First-principles data

Substitutional silicon on the yttrium site in bixbyite Y2O3 (charge 0, spin 1/2, on the Y site with 6 O at a mean 2.28 Å, about C1 symmetry, nucleus: O with 4 Y at 2.21 to 2.31 Å, 2.31 Å from the atom with the most spin) was studied in DD-PBE0 on HSE06 geometries (remark: this charge is never the stable one), where its isotropic ¹⁷O hyperfine constant A_iso equals -11.0 MHz, its axial component of the ¹⁷O hyperfine tensor, (A∥ − A_iso)/2 equals -1.86 MHz, its nuclear quadrupole coupling constant of ¹⁷O equals -0.90 MHz and its spin density integrated over the atom's Voronoi cell equals 0.041 electrons.

Within r2SCAN on HSE06 geometries, N on O's site next to interstitial F in monoclinic ZrO2 (space group P21/c) (charge -1, spin 1/2, on the O site with 3 Zr at a mean 2.09 Å, about C1 symmetry, nucleus: O with 4 Zr at 2.13 to 2.33 Å, 2.67 Å from the atom with the most spin) (remark: this charge is never the stable one; in a test radical the isotropic part was over 25% off the all-electron value) is found to have an isotropic ¹⁷O hyperfine constant A_iso of -14.3 MHz and an axial component of the ¹⁷O hyperfine tensor, (A∥ − A_iso)/2 of -4.18 MHz.